Calculated properties

- one additional O atom incorporated in an amorphous Zr<sub>41</sub>Si<sub>11</sub>N<sub>48</sub> matrix, not ZPE-corrected, lowest-energy site of one cell, surrounding Zr atoms at 2.13, 2.16, 2.18 and 2.24 Å: PBEsol on rescaled r2SCAN geometries (remark: not checked against measurements; a most stable site has a host atom moved to another place, and a lower one may have been missed; a learned potential made the glass) solution energy at the most stable site (per atom, from triplet O2 gas) -4.68 eV